DFT results

We ran LDA+U on CoPt3O6 (Cmmm, orthorhombic) (remark: not the ground state) and found that its magnetic moment is 0.30 μB per atom.

When HfGeO4 (hafnium germanate) (C2/m, monoclinic) is calculated with DFT (PBEsol), the electron effective mass is 0.48 electron masses.

We ran rVV10 on ordered Sn2Se0.5S2.5 (Pm, monoclinic) and found that its formation energy is -0.48 eV per atom.

We ran DFT (PBEsol) on CaAu5 (P6/mmm) and found that its phonon-limited resistivity at 300 K is 11.7 μΩ cm.

We ran r²SCAN+D3(BJ) on TiAuCl6 (P-1, triclinic) (on the lattice of ZrAuCl6) and found that its mean distance to the nearest neighbour is 2.364 Å and its mean distance from the Ti site to its 6 nearest neighbours is 2.370 Å.

We ran DFT (PBEsol) on Sc2AlGaN4 (R3m) and found that its formation energy is -1.36 eV per atom.

We ran HSE06 hybrid DFT on Mg2Rh3In (Cmmm) (-1.5% uniaxial strain along [100]) and found that its lowest optical phonon at the zone centre (negative if imaginary) is 94.15 cm⁻¹.

We ran r2SCAN meta-GGA on Mg2Au3Sb (P-3m1) (on the lattice of Mg2Ir3Sb) and found that its resistivity times mean free path, ρλ (along c) is 11.12 10⁻¹⁶ Ω m².